1. Be1 Se1 Te3 Zn3 [Amm2, No. 38]: DFT-PBEsol bulk modulus B_0 56 GPa